Computed values

[RPBE-D3//r²SCAN+rVV10] SiH₂Cl₂/a-InGaZnO₄, clean amorphous surface, molecular adsorbate, areal density 0.86 nm⁻² (remark: not checked against measurements; one small patch, and a learned potential made the glass; at best metastable, as a reacted form is lower in r2SCAN+rVV10): E_slab+ads − E_slab − E_ads,free = -0.75 eV
[RPBE ΔSCF on r²SCAN+rVV10 geometries] bare Ru(0001), surface Ru atom (bonded to H and 9 Ru; level with the adsorbate-free surface's top heavy atom; one of 2 alike) beside reacted SiH2(NHtBu)2 (split into C8H21N2Si (on Ru) and H (on Ru)), coverage 0.63 per nm² (remark: its lab check passed, but had no case like this; other products may be lower): binding energy of the Ru 3d5/2 photoemission line (zero at the Fermi level, calibrated using one measured line) = 279.67 eV, Ru 3d5/2 binding energy shift relative to the substrate peak = -0.33 eV
[transition-state theory on ωB97M-V//r²SCAN+rVV10] non-crystalline Al₂O₃ with 7.2 surface OH groups per square nanometer, reaction O-H* + MoO2Cl2 → O-MoO2Cl* + HCl at a full inhibitor layer of iodoethane (bound by EtI + H* → C2H5* + HI; 4.5 per nm²), in-plane cell area 1.11 nm², pressure of the gas 10 Pa (remark: not checked against measurements; a higher saddle may lie on the way; an unconfirmed saddle; one patch of a glass that a learned potential made; the slab has a lower form; with estimated vibrations): Arrhenius activation energy Ea with the adsorbed state as initial state, T = 400 °C = 0.56 eV, log10(k/s⁻¹) from the adsorbed state at 400 °C = 9.0, log10 of the back-reaction rate constant in s⁻¹ at 400 °C = 12.4, log10 of the reactive sticking probability at 400 °C = -1.2
[ωB97X-D3(BJ)] gaseous RhCl⁻, doublet, anion of: rhodium monochloride: Rh–Cl distance = 2.327 Å
[RPBE] Ru substituting for Al at the metastable form of the coincidence interface of RuAl(110) with O-terminated α-quartz SiO2(0001), 10:6 surface-cell coincidence at 0° rotation, SiO₂ strained by 1.1% and -1%, one antisite atom per 1.26 nm² (remark: not checked against measurements; an idealized interface, with no sites tried inside the SiO2; the partner has distorted; the clean interface may be only metastable; the host has moments that may be an artifact; the interface was relaxed in a higher electronic state): segregation energy at the most stable site, relative to a substitutional site in bulk RuAl (negative = favorable segregation) = -0.62 eV
[PBEsol on r²SCAN geometries] Mo on Ta's site in amorphous TaN, mean over sites (remark: not checked against measurements; a learned potential made the glass; some hops don't start from their lowest state; some hops differ from the host atom's; sites were chosen for an easy hop of the host's atom): vacancy binding energy, Eb, with a neighbouring Ta vacancy (positive if attractive) = -0.25 eV
[r²SCAN + transition-state theory] interstitial hydrogen in amorphous gallium zinc oxide (Ga:Zn = 1:2), N = 156 atoms, sample 7 (remark: a learned potential made the glass; the activation energy is too high, to judge by measurements): activation energy of the defect's diffusivity at charge +1, 100 to 400 °C = 1.39 eV, common logarithm of the pre-exponential diffusion constant D₀ in cm² s⁻¹, charge state +1, 100 to 400 °C = -1.0
[HSE06 + transition-state theory with a kT/h prefactor] Si₂N₂O/Si(001) interface, Si dangling bond (backed by three Si, a centre of the Pb family) near the interface, 0.8 Å into the Si from interface 1, total charge +1, reaction: among the atoms of Si-H + H in a bond of the channel, a step that breaks Si-H and forms Si-Si and H-H (remark: one path at one site in one model; a more direct path may be much lower; the H2 is bound to the site; this method missed its lab check): log₁₀ of the forward reaction rate (s⁻¹) including zero-point energy at 125 °C = -0.8, log₁₀ of the forward reaction rate (s⁻¹) including zero-point energy at 400 °C = 5.0, log10 k_−1 (k_−1 in s⁻¹, reverse step, ZPE-corrected) at 125 °C = 6.4, log10 k_−1 (k_−1 in s⁻¹, reverse step, ZPE-corrected) at 400 °C = 9.3
[HSE06] 4H-SiC, (V_Si–Ti_Si) defect complex, 4H polytype, charge -2, spin 1, on the hexagonal site of Si and the quasi-cubic site of Si, about Cs symmetry, nucleus: Si with 4 C at 1.84 to 1.91 Å, 3.65 Å from the atom with the most spin (remark: the isotropic part lacks core polarization): ²⁹Si principal hyperfine coupling constant (smallest in magnitude) = 12.1 MHz, ²⁹Si hyperfine parameter A2 (principal values ordered by magnitude) = 12.2 MHz, ²⁹Si HF tensor principal value Aii (largest in magnitude) = 12.5 MHz
[PBEsol ΔSCF on r²SCAN+rVV10 geometries] Si(100)-(2×1), with one Cl on each dimer atom, surface Si atom (bonded to Cl and 2 Si, and to C of the adsorbate; 1.8 Å below the adsorbate-free surface's top heavy atom) beside reacted butanal (inserted into a surface Si-Si bond), coverage 0.85 per nm² (remark: other products may be lower): Si 2p3/2 BE (vs. E_vac of the adsorbate-free surface, one-point calibration to experiment) = 105.73 eV, Si 2p3/2 binding energy shift relative to the substrate peak = 0.72 eV
[a collision-limit estimate on ωB97M(2)//PBE0-D3(BJ)] the gas-phase reaction TeH(NCO) → TeH + NCO (remark: not checked against measurements; spin-orbit coupling is treated only roughly): log₁₀ of the upper-bound high-pressure-limit rate coefficient in s⁻¹ at 200 °C = -10.0, log₁₀ of the upper-bound high-pressure-limit rate coefficient in s⁻¹ at 300 °C = -5.3, log₁₀ of the upper-bound high-pressure-limit rate coefficient in s⁻¹ at 400 °C = -2.0
[rev-vdW-DF2] subsurface interstitial N under the Ni/Si-terminated NiSi(111) surface, axes b < a < c, the most weakly bound atom of an adsorbed layer of 10.4 N atoms/nm² (8 per cell), with the others left on the surface, most stable site 2.15 to 4.3 Å deep: perpendicular height of nitrogen measured from the outermost atoms of the clean surface = -4.15 Å, d_min(N–Si) = 1.74 Å, d_min(N–Ni) = 1.95 Å, shortest distance from this nitrogen atom to another nitrogen atom of the layer = 4.91 Å, q_Bader(N) = -1.83 e
[PBE0-D3(BJ)//ωB97X-D3(BJ)] gaseous Zn(NEtMe)⁺, triplet, cation of: (ethylmethylamido)zinc (remark: the singlet is spin-contaminated, so the true gap is probably about twice this; the ion is at best metastable): ΔE_elec(singlet − triplet) = 0.11 eV
[r²SCAN+rVV10] bare β-Ga2O3(010), top Ga atom (originally bonded to 3 O) carrying 3 Me2amd (the surface has 3 H on its O atoms; Me2amd = N,N'-dimethylacetamidinate), 1.37 nm² cell (remark: a state may be metastable; crowded by its periodic images; the surface is metastable, as it has a lower form): net Bader charge on the Ga atom = 1.87 e, total ligand charge from Bader analysis = -1.59 e, displacement of the Ga atom away from the surface = 1.75 Å, shortest Ga–surface bond length = 1.85 Å, number of remaining Ga–surface bonds = 2
[harmonic transition-state theory on optB88-vdW//rev-vdW-DF2] CH₃CH(CH₂)CH₃ transfer from Al(CH₃CH(CH₂)CH₃)3Br* to the Al/Sc-terminated Al₃Sc(111) surface to give Al(CH₃CH(CH₂)CH₃)2Br* and CH₃CH(CH₂)CH₃* (remark: the same calculation in rev-vdW-DF2 missed its lab check on barriers): log10(k1/s⁻¹), forward step, T = 200 °C = 5.6, log10(k1/s⁻¹), forward step, T = 300 °C = 6.8, log10(k1/s⁻¹), forward step, T = 400 °C = 7.7, log10 kb (s⁻¹ per site, unit coverages) at 300 °C = 2.6
[LDA] antipolar orthorhombic (Pbca) HfO₂ doped with 12.5 cat.% Sc, charge-compensated by oxygen vacancies on 3.12% of the O sites, cell and ions relaxed to zero stress, single Hf₂₈Sc₄O₆₂ SQS cell (remark: not checked against measurements): total energy relative to the ferroelectric orthorhombic phase (Pca21) = -5.7 meV per formula unit